Calculated properties

With r2SCAN, we obtain for K2HP3O9 (P1, #1) a r2SCAN high-frequency relative permittivity of 2.05.